Computed values

hydroxyl-terminated α-Al2O3(0001) (15.3 μ-OH/nm²), band of the antisymmetric Al-O stretch of OH bonded to two Al (one mode per cell) at the reacting site after the step O-H* + O-HfCl3* → (O)2HfCl2* + HCl (earlier: HfCl4 binds at O-H and loses Cl as HCl), 1.4 nm² per periodic cell; PBEsol (remark: such values missed their lab check in r2SCAN+rVV10; the product may have lower forms; less sure, as it couples to atoms that were held); harmonic wavenumber: 600 cm⁻¹
bare Ru(0001), band of the bend of CH bonded to two C and Ru (mixed with the C-C stretch of CH bonded to two C and Ru; the highest in wavenumber of 7 such; 2 modes per cell) at the reacting site after the step RuCp2 → Ru(C5H5)* + C5H5*, 1.0 nm² cell; PBEsol (remark: such values missed their lab check in r2SCAN+rVV10; the product may have lower forms); intensity-weighted mean harmonic frequency: 1401 cm⁻¹
α-cristobalite SiO2(101) with 4.9 NH2 per nm², band of the symmetric N-H stretch of weakly hydrogen-bonded NH2 bonded to Si (2 modes per cell) at the reacting site after the step N-H* + HfCl4 → N-HfCl3* + HCl, 1.6 nm² cell; rev-vdW-DF2 (remark: such values missed their lab check in r2SCAN+rVV10; one of several forms of this termination; the product may have lower forms); intensity-weighted mean harmonic frequency: 3354 cm⁻¹
AlN(10-10) with 1 ML NH2 atop surface Al and 1 ML H atop surface N (one per site), band of the C-C stretch of CH3 bonded to C (mixed with the N-C stretch of CH2 bonded to C and N; rock of CH3 bonded to C; the lower in wavenumber of 2 such; 3 modes per cell) at the reacting site after the step N-H* + Hf(NEtMe)4 → N-Hf(NEtMe)3* + HNEtMe, 0.9 nm² per periodic cell; PBEsol (remark: the product may have lower forms); intensity-weighted mean harmonic frequency: 868 cm⁻¹
uncovered rutile SnO2(110) slab, band of the symmetric Mo-O stretch of O bonded to Mo and two Sn (one mode per cell) at the reacting site after the step MoO2Cl2 → MoO2Cl* + Cl*, 1.3 nm² per periodic cell; PBEsol (remark: such values missed their lab check in r2SCAN+rVV10; the product may have lower forms); harmonic wavenumber: 605 cm⁻¹
p(2×2) buckled-dimer reconstruction of clean Ge(100), band of the skeletal bend at N bonded to two C, Ge and Hf (mixed with the skeletal bend at Ge bonded to three Ge and N; skeletal bend at CH2 bonded to C and N; the 3rd highest in wavenumber of 3 such; one mode per cell) at the reacting site after the step Hf(NEtMe)4 → Hf(NEtMe)3* + NEtMe*, 1.3 nm² per periodic cell; PBEsol (remark: another conformer than in r2SCAN+rVV10; the product may have lower forms); harmonic wavenumber: 382 cm⁻¹
Si(100)-(2×1), with one H on each dimer atom, band of the Si-H stretch of SiH bonded to three Si (the lower in wavenumber of 2 such; 3 modes per cell) at the reacting site after the step Si-H* + Hf(MeCp)2Me(OMe) → Si-Hf(MeCp)2(OMe)* + CH4, 1.2 nm² cell; r2SCAN+rVV10 (remark: the product may have lower forms); intensity-weighted mean harmonic frequency: 2140 cm⁻¹; ν_anh (Morse estimate): 2061 cm⁻¹; harmonic freq. (deuterated, H → D): 1539 cm⁻¹
CuAu-I ordered In0.5Ga0.5As (space group P-4m2, No. 115), substitutional Be impurity at the Ga site neighboring a substitutional Te impurity at the As site, In and Ga in alternate (001) planes (the real alloy is mostly random), charge 0, Cs symmetry, local vibrational mode: the 2nd highest of 3; PBEsol at r2SCAN's lattice; harmonic vibrational frequency (64-site supercell, single k-point): 451 cm⁻¹
otherwise H-terminated Si0.5Ge0.5(001)-(2×1), band of the symmetric Ge-H stretch of GeH3 bonded to Si (2 modes per cell) at the reacting site after the step Ge2H6(g) → GeH3* + GeH3* (at the two atoms of one dimer (bare Si and bare Si)), 2.5 nm² per periodic cell; r2SCAN+rVV10 (remark: the product may have lower forms); intensity-weighted mean harmonic frequency: 2117 cm⁻¹; ν_anh (Morse estimate): 2039 cm⁻¹; harmonic freq. (deuterated, H → D): 1501 cm⁻¹
wurtzite GaN (space group P63mc), B on Ga's site next to interstitial N, charge -1, Cs symmetry, local vibrational mode: the 8th highest of 10, in a phonon gap; r2SCAN (remark: its lab check passed, but had no case like this); harmonic wavenumber: 473 cm⁻¹; harmonic wavenumber ν̃ after ¹¹B → ¹⁰B isotope substitution of the defect boron atom: 483 cm⁻¹
zircon-type ZrSiO4, substitutional F impurity at the O site neighboring the H interstitial, charge 0, C1 symmetry, local vibrational mode: the 3rd highest of 4, in a phonon gap; PBEsol at r2SCAN's lattice (remark: its lab check passed, but had no case like this); harmonic wavenumber: 802 cm⁻¹
adsorbate-free Mo(110), band of the symmetric Mo-C stretch of C bonded to three Mo, O and W (mixed with the skeletal bend at C bonded to three Mo, O and W; the higher in wavenumber of 2 such; one mode per cell) at the reacting site after the step W(CO)6 → W(CO)5* + CO*, 1.1 nm² per periodic cell; rev-vdW-DF2 (remark: such values missed their lab check in r2SCAN+rVV10; the product may have lower forms); harmonic wavenumber: 530 cm⁻¹
bare Cu2O(111) surface with no adsorbates, band of the antisymmetric Cu-O stretch of O bonded to three Cu and Hf (one mode per cell) at the reacting site after the step HfCl4 → HfCl3* + Cl*, 1.2 nm² per periodic cell; PBEsol (remark: such values missed their lab check in r2SCAN+rVV10; another termination may be more stable; the product may have lower forms); harmonic wavenumber: 508 cm⁻¹
adsorbate-free Rh(111), band of the symmetric Rh-C stretch of CH3 bonded to three Rh (one mode per cell) at the reacting site after the step InMe3 → InMe2* + Me*, 1.0 nm² per periodic cell; r2SCAN+rVV10 (remark: such values missed their lab check in r2SCAN+rVV10; the product may have lower forms); harmonic wavenumber: 359 cm⁻¹; harmonic freq. (deuterated, H → D): 333 cm⁻¹
HfO2(-111) (monoclinic, hydroxylated, terminal OH 2.3/nm², bridging OH 2.3/nm²), band of the bend of OH bonded to two Hf (the lower in wavenumber of 2 such; 2 modes per cell) at the reacting site before the step O-H* + ZrCl4 → O-ZrCl3* + HCl, 1.3 nm² per periodic cell; rev-vdW-DF2 (remark: such values missed their lab check in r2SCAN+rVV10); intensity-weighted mean harmonic frequency: 939 cm⁻¹
NH2/NH-terminated β-Si3N4(0001) (6.0 NH2 nm⁻², 6.0 NH nm⁻²), band of the Si-N stretch of NH2 bonded to Hf and Si (3 modes per cell) at the reacting site before the step N-H* + N-Hf(NH2)3* → (N)2Hf(NH2)2* + NH3 (earlier: HfCl4 binds at N-H and loses Cl as HCl, then NH3 replaces the grafted group's Cl with NH2, releasing HCl (three times)), 1.5 nm² per periodic cell; rev-vdW-DF2 (remark: such values missed their lab check in r2SCAN+rVV10); intensity-weighted mean harmonic frequency: 772 cm⁻¹
tetragonal SrTiO3 (space group I4/mcm), Al on Ti's site next to interstitial H, charge 0, C1 but nearly Cs symmetry, local vibrational mode: the 3rd highest of 3, a bend or wag of H across its bond to O; PBEsol at r2SCAN's lattice (remark: the perfect host has unstable modes in r2SCAN; may lie within the host's longitudinal optical band); harmonic wavenumber: 901 cm⁻¹
adsorbate-free W(110), band of the bend of CH bonded to two C and Ru (mixed with the C-C stretch of CH bonded to two C and Ru; the 3rd highest in wavenumber of 6 such; 2 modes per cell) at the reacting site after the step RuCp2 → Ru(C5H5)* + C5H5*, 1.1 nm² per periodic cell; PBEsol (remark: such values missed their lab check in r2SCAN+rVV10; the product may have lower forms); intensity-weighted mean harmonic frequency: 1035 cm⁻¹
zinc blende GaP, substitutional Si impurity at the Ga site neighboring a Ga vacancy defect, charge -2, Cs symmetry, local vibrational mode: the 2nd highest of 4; r2SCAN; harmonic wavenumber: 436 cm⁻¹; harmonic vibrational frequency (64-site supercell, single k-point): 438 cm⁻¹; harmonic frequency with the defect's ²⁸Si replaced by ³⁰Si: 428 cm⁻¹
rutile GeO2 (space group P42/mnm, No. 136), substitutional N impurity at the O site neighboring an O vacancy defect, charge +4, C1 but nearly Cs symmetry, local vibrational mode: the highest of 2, mainly a stretch of O-N; PBEsol at r2SCAN's lattice (remark: its lab check passed, but had no case like this); harmonic wavenumber: 1203 cm⁻¹
otherwise H-terminated Si0.25Ge0.75(001)-(2×1), band of the symmetric stretch of H bonded to B and Si (mixed with the antisymmetric stretch of H bonded to B and Si; one mode per cell) at the reacting site after the step B2H6(g) → BH3* + BH3(g) (at the two atoms of one dimer (bare Si and bare Si)), 2.5 nm² per periodic cell; PBEsol (remark: the product may have lower forms); harmonic wavenumber: 1622 cm⁻¹